DFT results

When Hg2ZrMg (P4/mmm) is calculated with r2SCAN, the permittivity at 633 nm (ε1) is 4.4 and the permittivity at 633 nm (ε2) is 20. When La4SiPTe2 (P2/m) is calculated with r2SCAN+rVV10, the permittivity at 633 nm (ε1) is 6.4 and the permittivity at 633 nm (ε2) is 5.1.